DFT results

According to r²SCAN, the MnLa4OS6(10-10) surface [P63mc] (half a plane of Mn termination above S) has an outward shift δz of outer Mn atoms with respect to mid-slab of -0.43 angstrom.